First-principles data

Ti substituting for Ru at the (10$\bar{1}$2) coherent twin boundary in ruthenium (Ru) in P6$_3$/mmc, hexagonal was studied in r²SCAN, where its Bader charge of Ti at the tighter fault-plane site equals 1.40 e, its distance from Ti to its nearest atom, on the tighter site in the fault plane equals 2.521 Å, its Q$_{Bader}$(Ti), far from the fault equals 1.45 e, its Ti nearest-neighbour distance far from the fault plane equals 2.654 Å and its relaxation volume at a bulk-like site far from the fault plane equals 1.8 Å3. The reaction [C5H5N]H* + Hf(NMe2)4 → [C5H5N]Hf(NMe2)3* + HNMe2 (Hf(NMe2)4 = tetrakis(dimethylamido)hafnium) at a full inhibitor layer of pyridine (bound by pyridine + H* → C5H6N*; 1.4 per nm²) on a-TiO$_2$ slab with 4.1 surface OH per nm² (lateral cell area: 1.46 nm²) was studied in optB88-vdW//r2SCAN+rVV10 (remark: not checked against measurements; a lower path may exist; one patch of a glass that a learned potential made; the reference layer relaxed to a lower form; the top may be a constrained point on the way into the layer), where its energy of the transition state with respect to the separated reactants equals -0.74 eV. A Se atom (bonded to 3 Ir of the surface) of reacted H2Se (split into Se (on Ir) and 2 × H (on Ir)) on bare Ir(111) (coverage 0.98 per nm²) was studied in PBEsol ΔSCF on r2SCAN+rVV10 geometries (remark: not checked against measurements; other products may be lower), where its E$_B$(Se 3d5/2) + Φ(adsorbate-free surface) − E$_B$(Se 3d5/2 of Se bonded to 2 H in gas-phase H$_2$Se) equals -2.26 eV. Within r2SCAN+rVV10, a free-standing (001) film of 6 cation layers cut from polar orthorhombic (Pca21) ZrO2 (polar axis c, with 1 × (O replaced by 2 Cl) on each face per 27 Å² cell, faces named by its polarization as cut) (remark: not checked against measurements; the film left that phase as it relaxed, and what it became depends on the search) is found to have a slab excess energy over the bulk crystal and isolated HCl and H$_2$O at 0 K, divided by the combined area of both faces of 1.092 J m-2, an energy with respect to the bulk monoclinic (P21/c) phase and isolated HCl and H$_2$O molecules at 0 K of 337.9 meV per cation and a vacuum level on the side the polarization points toward minus that on the opposite side of -0.01 eV. Within HSE06, Mo at a substitutional site in silicon (Si) (charge -1, spin 1/2, about D2d symmetry, nucleus: Mo with 4 Si at 2.41 Å, part of the defect and with the most spin) (remark: not checked against measurements) is found to have a ⁹⁵Mo nuclear quadrupole coupling constant of -3.23 MHz and a nuclear quadrupole coupling asymmetry η of 0.00. RuO4 adsorbed on β-Si$_3$N$_4$(0001) with 6.0 OH/nm² and 6.0 NH/nm² (lateral cell area: 1.50 nm²) was studied in r2SCAN+rVV10 (remark: the slab has a lower form), where its supercell dipole moment change due to adsorption, positive when the positive end points to the vacuum equals 0.06 e Å, its zero-point correction to the adsorption energy, ΔE$_{ZPE}$ equals 0.02 eV and its ΔS$_{ads}$ (harmonic, 250 °C, 1 bar) equals -140 J/(mol K). Within r2SCAN+rVV10//rev-vdW-DF2, Cl loss from adsorbed MoO$_2$NCl to give MoO$_2$N* and Cl* on β-Mo$_2$N(001) with Mo/N termination (remark: the same calculation in rev-vdW-DF2 missed its lab check) is found to have an intrinsic activation energy of the surface step, from the adsorbed reactant of 0.13 eV. The reaction O-H* + Hf(NMe2)4 → O-Hf(NMe2)3* + HNMe2 (Hf(NMe2)4 = tetrakis(dimethylamido)hafnium) at a full inhibitor layer of acetic acid (bound by AcOH + OH* → C2H3O2* + H2O; 3.4 per nm²), less one molecule per cell, on a-SiO$_2$ slab with 4.1 surface OH per nm² (supercell area 1.45 nm², p$_{gas}$ = 10 Pa) was studied in transition-state theory on HSE06-D3(BJ)//r2SCAN+rVV10 (remark: not checked against measurements; from a constrained structure, not a true saddle; one patch of a glass that a learned potential made; the slab has a lower form; with estimated vibrations), where its lg(r$_{net}$ / s⁻¹) per site, competing pathways excluded, T = 150 °C equals 3.3, its lg(r$_{net}$ / s⁻¹) per site, competing pathways excluded, T = 250 °C equals 1.7 and its lg(r$_{net}$ / s⁻¹) per site, competing pathways excluded, T = 350 °C equals 0.6. Within r²SCAN, Sb at the Ga position in Al$_7$GaN$_8$ in Cm, monoclinic (chemically ordered alloy) is found to have an unpaired electron count at charge +2 of 0.0, an unpaired electron count at charge +1 of 1, an unpaired electron count at charge 0 of 0.0, an unpaired electron count at charge -1 of 1, an unpaired electron count at charge -2 of 0.0 and a Sb site-projected magnetic moment inside the PAW augmentation sphere, defect charge +1 of 0.15 Bohr magnetons. Within TASK on r2SCAN+rVV10 geometries, 2H-WSe$_2$:Nb (P63/mmc, [Nb] = 3.2×10²⁰ cm⁻³, 2% of W sites) (layered crystal in bulk form, neutral dopant superlattice, r2SCAN+rVV10 cell parameters of the undoped host, SOC excluded) (remark: the same calculation in HSE06 missed its lab check; the sampled k-points may miss some valleys) is found to have a hole Drude effective mass of 0.839 m₀ and an unscreened plasma frequency of 0.728 eV. Within LC-ωPBE-D3(BJ)/SMD//B3LYP-D4, the HF + GeH$_2$(SiH$_3$)$_2$ reaction yielding GeHF(SiH$_3$)$_2$ + H$_2$ in water (solutes in molecular (undissociated) form, 1 M in pure water, implicit solvation only) (remark: checked against only a few measurements; the continuum hydrates HF too weakly) is found to have a Gibbs free energy change for the reaction at 25 °C of -15.5 kJ/mol. Ta-O scission by HOAc (aqueous, Ta$_2$O$_5$ modeled as the cluster TaO(OH)$_2$-OTaO(OH)$_2$) (with 3 extra explicit water molecules and 1 M etchant, route where the new group first attaches to the metal) was studied in ωB97M-V/SMD//B3LYP-D4 (remark: this method missed its lab check; includes the metal's uptake of water; the metal may hold too few waters; forms with a further bridge, which can be much lower, were left out), where its electronic energy of the exit-channel complex relative to the separated-reactant asymptote equals -122.0 kJ/mol. Within RPBE//rev-vdW-DF2, the (210) surface plane of hafnium monosilicide (HfSi) in Pnma, orthorhombic (outer planes as cut: Si2/Hf2/Hf2/Si2 at depths of 0.0/0.2/0.7/0.8 Å, axes: 6.9 × 3.8 × 5.2 Å) (remark: not checked against measurements) is found to have a vacuum work function of 4.03 eV. Within HSE06, interstitial W in monoclinic HfO2 in P21/c (charge -3, spin 1/2, about C1 symmetry, nucleus: O with 4 Hf at 2.11 to 2.26 Å, 3.64 Å from the atom with the most spin) (remark: this charge is never the stable one) is found to have an isotropic hyperfine parameter a for ¹⁷O of -10.3 MHz, a uniaxial hyperfine constant b of the oxygen-17 nucleus (A∥ = a + 2b) of -2.75 MHz, a ¹⁷O nuclear quadrupole coupling e²Qq/h of -1.04 MHz, a nuclear quadrupole coupling asymmetry η of 0.32, a ∫(ρ↑ − ρ↓) dV over the atom's Voronoi cell of 0.046 electrons and a N$_s$↑ − N$_s$↓ in the atom's PAW sphere of 0.001 electrons. Within LAK ΔSCF on r2SCAN geometries, an O atom (bonded to 3 Al at 1.95 to 2.02 Å and 2 Mo at 2.41 to 2.50 Å; 2.7 Å from the defect's centre; 2.2 Å into the amorphous Al2O3 from the electrode's outer plane) at an O vacancy (1.2 Å outside the electrode's outer plane) in a stack of Mo(110)/a-Al$_2$O$_3$/Mo(110) MIM structure with 6.2 added oxygen atoms per nm² (remark: atoms' shifts narrowly missed their lab check; one small model of the interface; the stack has a lower, rebuilt form; the oxide's binding energies are probably too high) is found to have an O 1s XPS peak position in binding energy (E$_F$ = 0, calibrated to one measured peak) of 530.48 eV. The reaction Al* + 3 F* + 3 HCl(g) → Al vacancy + AlCl3(g) + 3 HF(g) at a top Al atom (originally bonded to 5 F) on amorphous AlF$_3$ (lateral cell area of 1.39 nm²) was studied in HSE06-D3(BJ)//r2SCAN+rVV10 (remark: r2SCAN+rVV10 missed its lab check on which materials etch; one site of one small amorphous model), where its overall energy of reaction per atom etched equals 4.40 eV.